{"formula": "cubic CsSnCl3", "sg": "Pm-3m", "xc": "derived from G0W0 from HSE06", "widening of HSE06's gap by G0W0 [eV]": 0.89}
{"formula": "cubic BiCa₃Cl₃", "sg": "Pm3̄m", "xc": "DFT-PBE", "volume [Å³/atom]": 31}